- SnBaS2 in Pm, no. 6: r²SCAN with spin–orbit coupling valence-band spin splitting Δv 13 meV, k-linear spin-splitting coefficient of the valence band 0.42 eV Å, magnitude of the conduction-band spin splitting 84 meV
- C9H8N4 in P42/n, no. 86: r²SCAN with spin–orbit coupling valence-band spin splitting Δv 0.00 meV, k-linear spin-splitting coefficient of the valence band 0.00 eV Å, magnitude of the conduction-band spin splitting 0.00 meV, CB spin-splitting coefficient α 0.00 eV Å
- C8H5NO in P21/c: r²SCAN with spin–orbit coupling valence-band spin splitting Δv 0.00 meV, k-linear spin-splitting coefficient of the valence band 0.00 eV Å, magnitude of the conduction-band spin splitting 0.00 meV, CB spin-splitting coefficient α 0.00 eV Å
- TlAlGeS3 in P21/m: r²SCAN with spin–orbit coupling valence-band spin splitting Δv 0.00 meV, k-linear spin-splitting coefficient of the valence band 0.00 eV Å, magnitude of the conduction-band spin splitting 0.00 meV, CB spin-splitting coefficient α 0.00 eV Å